DFT results

PbS3O10 (Pbcn)
functional: r²SCAN
minimum S–O interatomic distance: 1.43 Å
minimum Pb–O interatomic distance: 2.52 Å

NiZn5 (Amm2)
functional: r²SCAN
bare Drude plasma energy: 7.23 eV
lowest principal unscreened plasma frequency: 6.62 eV
ħω of the lowest plasmon: 13.11 eV
opaque-surface solar absorptance α_sol: 30 %
VLT (10 nm film): 16 %
width of the energy range where the principal components of Re ε differ in sign: 0.00 eV

C9H4OF4 (P1)
functional: r2SCAN+rVV10
elastic constant C24: 4.3 GPa
elastic constant C25: 0.0 GPa
elastic constant C26: -6.2 GPa
elastic constant C34: 7.2 GPa
elastic constant C35: 8.9 GPa
elastic constant C36: 2.1 GPa

ScMgZr (P4/nmm)
functional: r²SCAN
absorptive part of the interband relative permittivity at 3 eV: 15
absorptive part of the interband relative permittivity at 5 eV: 5.0

In3RhMg12 (P4/mmm)
functional: r²SCAN
average Bader volume per Mg atom: 9.9 Å3
average Bader volume per Rh atom: 57.6 Å3
average Bader volume per In atom: 52.8 Å3

Mg3Ag2In (P4/mmm)
functional: r²SCAN
minimum Mg–Ag interatomic distance: 2.86 Å
minimum Mg–In interatomic distance: 3.12 Å

mullite-type Al2Ga2Bi2O9
functional: r²SCAN
avg. Bader charge (Bi): 1.92 e
avg. Bader charge (Ga): 1.97 e
avg. Bader charge (Al): 2.59 e
avg. Bader charge (O): -1.44 e

Cd2AsCl (Pmma)
functional: r2SCAN+rVV10
VB1–VB2 splitting: 0.05 eV

C26H26Br2O2P2 (P-1)
functional: r2SCAN+rVV10
E_f: -0.1 eV atom⁻¹

Al2Ir2FeHf2Mg (P-4m2)
functional: r²SCAN
size of the spin moment per iron atom with spin-orbit interaction included: 2.38 Bohr magnetons

SnTlPt6 (P4/mmm)
functional: r²SCAN
Pt 5d projected DOS at the Fermi level (states/eV per Pt atom): 0.69
Tl 6s projected DOS at the Fermi level (states/eV per Tl atom): 0.023
Tl 6p projected DOS at the Fermi level (states/eV per Tl atom): 0.016
Sn 5s projected DOS at the Fermi level (states/eV per Sn atom): 0.014
Sn 5p projected DOS at the Fermi level (states/eV per Sn atom): 0.019

Cs2NaCoC6N6 (P21/c)
functional: HSE
calculated bandgap: 6.9 eV

Cs2RuF8 (C2/m)
functional: r2SCAN shifted to the HSE06 gap
refractive index n along [010] at λ = 589 nm: 1.53
589 nm refractive index along an indicatrix axis inclined at 30° to a: 1.54
refractive index n for 589 nm light polarised at 45° to the c axis: 1.67

SnGaY (I41md)
functional: r²SCAN
Y 4d projected DOS at the Fermi level (states/eV per Y atom): 0.57
Ga 4s projected DOS at the Fermi level (states/eV per Ga atom): 0.13
Ga 4p projected DOS at the Fermi level (states/eV per Ga atom): 0.19
Sn 5s projected DOS at the Fermi level (states/eV per Sn atom): 0.11
Sn 5p projected DOS at the Fermi level (states/eV per Sn atom): 0.17

V2TaSe2S4 (P3m1)
functional: HSE
calculated bandgap: 0.0 eV

TaIrIn7O8 (F-43m)
functional: r²SCAN
remark: metallic, and in good metals electrons carry most of the heat
ratio of bulk to shear moduli (K/G): 2.41
longitudinal sound velocity: 4.74 km s⁻¹
transverse sound velocity: 2.45 km s⁻¹
Debye-averaged speed of sound: 2.74 km s⁻¹
Debye temperature θ_D: 322 K
lower limit of lattice thermal conductivity: 0.83 W/(m K)

Cs2CuBr4 (Pnma)
functional: HSE
calculated lowest direct bandgap: 1.92 eV

Np3PaK4O12 (C2/m)
functional: r²SCAN
minimum Np–O interatomic distance: 2.02 Å
minimum Pa–O interatomic distance: 2.12 Å
minimum K–O interatomic distance: 3.00 Å

Li2Fe2SiO6 (C222)
functional: r2SCAN+U shifted to the HSE06 gap
refractive index n (λ → ∞): 1.70
high-frequency dielectric constant: 2.88
refractive index at 589 nm: 1.74
long-wavelength Δn: 0.031
refractive-index anisotropy at 589 nm: 0.035
Abbe value: 24

VFeAlC (P-3m1)
functional: r²SCAN
avg. Bader charge (V): 1.02 e
avg. Bader charge (Fe): 0.13 e
avg. Bader charge (Al): 0.30 e
avg. Bader charge (C): -1.45 e

U2MnO2Se3 (I4/mmm)
functional: r²SCAN
E_f: -2.2 eV atom⁻¹

BaMgZn2Br8 (P-3)
functional: r2SCAN+rVV10 shifted to the HSE06 gap
photon energy hν at the 1 per micron onset of direct absorption: 4.91 eV
calculated energy difference ΔE (absorption onset minus band gap): 0.05 eV
photon energy hν at the 10 per micron onset of direct absorption: 5.61 eV
direct optical absorption coefficient α at λ = 589 nm: 0.00 per μm
ideal solar conversion efficiency of a 0.5 micron thick PV cell without phonon-assisted absorption: 0.0 %

WOTe7Cl5 (Pcca)
functional: r2SCAN+rVV10
principal EFG component V_zz at the W site: -7.23 ×10²¹ V/m²
EFG asymmetry parameter η at the W site: 0.73
principal EFG component V_zz at the O site: 0.62 ×10²¹ V/m²
EFG asymmetry parameter η at the O site: 0.67
magnitude of e²qQ/h at the O site: 0.385 MHz
position of the highest-frequency peak in the oxygen NQR spectrum: 0.107 MHz

Zn2Co5SiB2 (P4/mbm)
functional: r²SCAN
absorption cross section per particle volume (C_abs/V) for a small sphere immersed in water, 400 to 700 nm: 19 μm²/μm³
absorption cross section per particle volume (C_abs/V) for a small sphere immersed in water, 700 to 1350 nm: 5.1 μm²/μm³

Gd2Ge2O7 (P1)
functional: r²SCAN
Ge 4p electron count per atom (filled states): 1.0
band center ε_4p − E_VBM of occupied Ge states: -3.94 eV
O 2p electron count per atom (filled states): 5.0
band center ε_2p − E_VBM of occupied O states: -2.24 eV

GaNiHo (Pnma)
functional: r²SCAN
absorptive part of the interband relative permittivity at 3 eV: 12
absorptive part of the interband relative permittivity at 5 eV: 7.3

ZnAu6Sb (C2/m)
functional: r²SCAN
optical reflectivity R at 450 nm: 62 %
optical reflectivity R at 550 nm: 66 %
optical reflectivity R at 633 nm: 70 %
optical reflectivity R at 650 nm: 71 %

CuMg2Ba (Cmcm)
functional: r²SCAN
E_f: -0.1 eV atom⁻¹

Cu2Rh2Fe (R-3m)
functional: r²SCAN
Fe 3d projected DOS at the Fermi level (states/eV per Fe atom): 0.57
Rh 4d projected DOS at the Fermi level (states/eV per Rh atom): 0.69
Cu 3d projected DOS at the Fermi level (states/eV per Cu atom): 0.20

Hf3PN6 (Cmc21)
functional: r²SCAN
mean imaginary part of the interband dielectric function from 800 to 2500 nm: 3.3

Ca4SrBa (P2/m)
functional: r²SCAN
magnetization M: 0.0 μ_B/atom

Al4Co2Zn3O12 (C2/m)
functional: r2SCAN+U shifted to the HSE06 gap
refractive index n along [010] at λ = 589 nm: 1.94
refractive index n for 589 nm light polarised at 26° to the c axis: 1.95
589 nm refractive index along an indicatrix axis inclined at 51° to a: 2.00